Simulation summary

| Crystal | System | Method | Widest O–Mo–O angle [degrees] |
|---|---|---|---|
| gaseous MoO2Cl(OMe)⁺ | doublet, cation of: chloro(methoxo)dioxomolybdenum | ωB97X-D3(BJ) | 107 |